Calculated properties

Ni2TiTaSr2As4 (space group C222, #21) was studied in DFT-LDA (remark: doubtful: it includes the strain energy of another functional's geometry), where its formation energy equals -0.77 eV/atom. Within DFT (r2SCAN), GaBiO3 (space group P21/c, #14) is found to have a formation energy of -1.64 eV/atom.